First-principles data

La3AlTl3Sn2 [#8] by DFT (r2SCAN) -> average nearest-neighbor distance around Tl (CN = 6) 3.083 Å, average nearest-neighbor distance around Al (CN = 6) 3.033 Å